Simulation summary

cubic zirconium mononitride, under uniaxial strain of -0.8% in the [110] direction | PBEsol | density: 7.433 g/cm³ | mean distance to the nearest neighbour: 2.272 Å | shortest distance from N to its first shell of neighbours: 2.272 Å | longest distance from N to its first shell of neighbours: 2.278 Å | mean transverse strain: 0.239 % [measured: unstrained ZrN (rocksalt, Fm-3m): density = 7.3 g/cm³ (X-ray density)]